- tetragonal yttrium niobate, titanium-on-niobium substitution: HSE06 transition level above valence band (+1/-1) 1.20 eV, transition level below conduction band (+1/-1) 4.25 eV
- trigonal ordered Ge0.5Si0.5O2 (space group P3121, #152), phosphorus-on-silicon substitution: HSE06 transition level above valence band (+1/-1) 5.51 eV, transition level below conduction band (+1/-1) 1.00 eV
- tetragonal Ag2BeGeS4 (space group I-4, #82), vacant beryllium site: HSE06 (remark: further charges may be stable) transition level above valence band (+2/0) 0.31 eV, transition level below conduction band (+2/0) 2.34 eV, transition level above valence band (0/-1) 0.84 eV, transition level below conduction band (0/-1) 1.82 eV, transition level above valence band (-1/-2) 0.87 eV, transition level below conduction band (-1/-2) 1.79 eV
- trigonal TlPt2Se3 (space group P-3m1, #164), hydrogen interstitial: r²SCAN with HSE06 band edges transition level above valence band (+1/0) 0.65 eV, transition level below conduction band (+1/0) 0.34 eV
- LN-type zinc metatitanate, zinc self-interstitial: r²SCAN with HSE06 band edges (remark: further charges may be stable) transition level above valence band (+2/+1) 3.76 eV, transition level below conduction band (+2/+1) 0.81 eV
- HfO2 (space group Pca21), La on Hf's site next to a vacancy of O: r2SCAN transition level above valence band (+2/+1) -0.20 eV, transition level above valence band (+1/0) 3.16 eV, transition level above valence band (0/-1) 3.86 eV, transition level above valence band (-1/-3) 4.56 eV
- BiCuS2 (space group Pnma), interstitial H: r²SCAN+rVV10 with HSE06 band edges transition level above valence band (+1/-1) 0.87 eV, transition level below conduction band (+1/-1) 0.43 eV
- tetragonal Ag2CdSiTe4 (space group I-42m, #121), cadmium on the silver site: r²SCAN+rVV10 with HSE06 band edges transition level above valence band (+1/0) 1.10 eV, transition level below conduction band (+1/0) 0.01 eV